Simulation summary

trigonal PtCuAl₃ (P3̄m1) | SevenNet-l3i5 (machine-learned potential) | isotropic shear modulus μ (Hill approximation) 32.46 GPa | aggregate Young's modulus Y (VRH) 89.62 GPa | C11 163.2 GPa | C12 102.0 GPa | C13 91.95 GPa | C33 236.0 GPa
rhombohedral ordered Cd₀.₅Zn₀.₅Te (R3m), -2.25% biaxial strain parallel to (0001) | bond-order (force field) | energy relative to the unstrained structure 6.536 meV atom⁻¹ | average in-plane stress (σ_xx + σ_yy)/2 (tensile > 0) -1.610 GPa
IrCo3 (R-3m) | DFT (LDA) | density of states N(E) averaged over approximately E_F ± 0.2 eV 1.490 states/eV per atom | Fermi velocity averaged over the Fermi surface 2.719 10⁵ m/s | spin polarization P close to the Fermi level -26.95 % | maximum atom-resolved spin moment 1.674 Bohr magnetons
rhombohedral Zn₇S₄Se₃ (R3m), ordering with R3m symmetry, 43% of pairs unlike | Stillinger-Weber (force field) | volume 21.2 Å³ per atom